DFT results

Calculations on LaYIn2O6 in P4/mmm, tetragonal with r²SCAN (remark: doubtful) yield a directionally averaged hole effective mass (harmonic mean) of 0.652 m_e.